{"compound": "NbPb2TiO6", "space_group": "Pmm2, orthorhombic", "method": "MS2", "V/N [A^3/atom]": 12.9}
{"compound": "cadmium iodide (CdI2)", "space_group": "R-3m, rhombohedral", "experimental value": "CdI2 (phase not stated): formation enthalpy -203 kJ/mol (298 K)", "method": "rVV10", "formation energy from the elements [eV per atom]": -0.91}
{"compound": "ordered In0.5Ga0.5Se", "system": "atomically thin sheet", "method": "PBE0@PBE", "remark": "doubtful", "conduction band minimum below the vacuum level [eV]": 3.63}
{"compound": "titanium aluminum carbide 312 MAX phase", "experimental value": "band gap 0 eV (MAX phase, a metal, no gap)", "method": "PBEsol+SOC", "calculated band gap E_g [eV]": 0.00}
{"compound": "VBr3", "space_group": "R-3", "method": "PBE", "net magnetic moment μ [μB/atom]": 0.50}
{"compound": "Ga2TaScAs2", "space_group": "F222, orthorhombic", "system": "(100) in-plane biaxial strain of +0.5%", "method": "PBEsol", "longest center-to-vertex distance in the Ta coordination polyhedron [angstrom]": 2.932, "(100) out-of-plane strain [%]": -0.300}
{"compound": "Ta3Ga2", "space_group": "P4/mbm", "method": "PBE", "DOS within ~0.2 eV of E_F [states/eV per atom]": 0.324}
{"compound": "AlIn2P2As", "space_group": "P3m1, trigonal", "system": "at a pressure of 0.5 GPa", "method": "PBE", "volumetric change [%]": -0.791}
{"compound": "ordered In0.5Al0.5P0.5Sb0.5", "space_group": "R3m, rhombohedral", "system": "ε_biax = +2% in the (0001) plane, all other strains zero", "method": "SevenNet-l3i5 (machine-learned potential)", "strain energy E_s [meV per atom]": 7.915, "average of the two in-plane principal stresses (tension taken as positive) [GPa]": 2.135}
{"compound": "ZnPbSe2", "space_group": "P-6m2, hexagonal", "method": "r²SCAN+rVV10", "directionally averaged hole effective mass (harmonic mean) [m_0]": 1.077}
{"compound": "In2Ba3O3S3", "space_group": "Imm2, orthorhombic", "method": "LAK", "remark": "doubtful: it includes the strain energy of another functional's geometry", "formation energy from the elements [eV per atom]": -1.99}
{"compound": "3R-silver indium oxide", "system": "(10-10) in-plane biaxial strain of -1.2%", "method": "PBEsol", "lowest zone-center optical phonon frequency (negative if imaginary) [cm-1]": 82.98}
{"compound": "Mg4As2S", "space_group": "P-6m2, hexagonal", "method": "PET-OMat-S (machine-learned potential)", "formation energy from the elements [eV per atom]": -0.66}
{"compound": "ordered Ga0.5Al0.5As0.5Sb0.5", "space_group": "R3m, rhombohedral", "system": "(0001) in-plane biaxial strain of +1.6%", "method": "PBEsol", "calculated minimum direct band gap [eV]": 0.156}
{"compound": "lanthanum lutetium oxide (LaLuO3)", "space_group": "P3m1, trigonal", "system": "+1.6% axial strain along [0001] at fixed cross-section", "method": "PBE", "longest center-to-vertex distance in the O coordination polyhedron [angstrom]": 3.146}
{"compound": "ordered Sb2P1.5As1.5Al", "space_group": "P3m1, trigonal", "system": "at a pressure of 3 GPa", "method": "PET-OMAD-S+D3(BJ) (machine-learned potential)", "V/N [A^3/atom]": 24.4}